Calculated properties

Formula	Case	Theory	Remark	Overall barrier (largest rise from any state to a later one, desorption included) [eV]
α-cristobalite SiO₂(101) at a hydroxyl coverage of 4.9 nm⁻² (one OH per silanol Si)	reaction O-H* + Pd(acac)2 → O-Pd(acac)* + Hacac (first ligand exchange), calculated in a cell of 1.63 square nanometers	RPBE//r²SCAN+rVV10	r2SCAN+rVV10 missed its lab check on barriers; the path ends above the lowest product, and the step's own rise may be far lower	1.55